DFT results

Compound & Symmetry & System & Method & Remark & Substitution energy E$_{sub}$ [eV] \\
\hline
tetragonal LiCuO & I4/mmm & Cd$_{Li}$, 1 in 12 & PBEsol & doubtful: it includes the strain energy of another functional's geometry & 3.0 \\
KNa4Cl5 & C2/m & Cd substituting for Na (site 1 of 2), 1 in 12 & MACE-MPA-0+D3(BJ) (machine-learned potential) & - & 3.0 \\
zinc-blende indium monoantimonide & - & Se$_{Sb}$, 1 in 16 & PET-MAD-S 1.6 (machine-learned potential) & - & -0.5 \\
cubic Li$_{4}$Br$_{3}$Cl & Pm$\bar{3}$m & Te$_{Br}$, 1 in 12 & PBE+D3(BJ) & doubtful: it includes the strain energy of another functional's geometry & 3.6 \\
rhombohedral Mo$_{2}$S$_{3}$Se & R3m & substitutional vanadium on the molybdenum site (next to 6 S), 1 in 8 & LDA & doubtful: it includes the strain energy of another functional's geometry & -0.3 \\
tetragonal Al$_{3}$As$_{2}$Sb & I$\bar{4}$m2 & Sn$_{Sb}$, 1 in 5 & PBEsol & doubtful: it includes the strain energy of another functional's geometry & 1.3 \\
gamma-Ge3N4 & Fd-3m & Si substituting for Ge (4-fold site), 1 in 12 & PBE & doubtful: it includes the strain energy of another functional's geometry & -1.7 \\
rhombohedral CdSnPSb & R3m & As$_{P}$, 1 in 7 & PBE & - & -0.1 \\
Hf2Ta3C5 & C2/m & S substituting for C (next to 6 Hf), 1 in 15 & PET-MAD-S 1.6 (machine-learned potential) & - & -0.3 \\
monoclinic Sc$_{3}$GaN$_{4}$ & Pm & Sb$_{N}$ (next to 5 Sc), 1 in 16 & MACE-MPA-0 (machine-learned potential) & doubtful & 5.8 \\
rhombohedral AgLiTcCl$_{6}$ & R3 & Ni$_{Li}$, 1 in 4 & PBEsol & doubtful: the cells may be in different spin or electronic states, so their differences needn't come from the stated change & 0.6 \\
zinc-blende indium monoarsenide & F$\bar{4}$3m & N$_{As}$, 1 in 16 & rev-vdW-DF2 & doubtful: it includes the strain energy of another functional's geometry & 1.1 \\
TiSnSe4 & P3m1 & As substituting for Se (site 3 of 4), 1 in 16 & PBE+D3(BJ) & doubtful & 1.4 \\
MoS$_{2}$ (moly disulfide) & - & Fe$_{Mo}$ in a sheet, 1 in 12 & PBE & doubtful: it includes the strain energy of another functional's geometry & 3.2 \\
monoclinic WMoSi$_{4}$ & P2 & Ge$_{Si}$ (site 4 of 8), 1 in 24 & r2SCAN & - & 0.8 \\
orthorhombic Ti$_{4}$GaAl$_{3}$ & Pmmm & Zr$_{Ti}$, 1 in 16 & MACE-MPA-0 (machine-learned potential) & - & 0.1 \\
Zn6S5Se & Cm & Sb substituting for S (site 1 of 5), 1 in 10 & PBE & - & 3.0 \\
trigonal CdBeSeTe & P3m1 & Sb$_{Te}$, 1 in 9 & WC & doubtful: it includes the strain energy of another functional's geometry & 1.7 \\
alpha-strontium disilicide & - & As$_{Si}$, 1 in 16 & PBE & - & -0.1 \\
HfZrTiN3 & C2 & O substituting for N (site 2 of 3), 1 in 15 & PBEsol & - & -1.5 \\
AlB2-type magnesium diboride & P6/mmm & Fe$_{Mg}$, 1 in 8 & MACE-MPA-0 (machine-learned potential) & - & 0.1 \\
trigonal In$_{2}$GaAlP$_{4}$ & P3m1 & Sn$_{Al}$, 1 in 4 & PBE & doubtful: it includes the strain energy of another functional's geometry & 1.8 \\
monoclinic Al$_{2}$Se$_{3}$ (dialuminum triselenide) & Cc & Te$_{Se}$ (site 1 of 3), 1 in 18 & PBE+D3(BJ) & doubtful: it includes the strain energy of another functional's geometry & 0.8 \\
trigonal Ga$_{3}$AlN$_{2}$As$_{2}$ & P3m1 & Mg$_{Al}$, 1 in 4 & PET-OMat-S (machine-learned potential) & - & 0.8 \\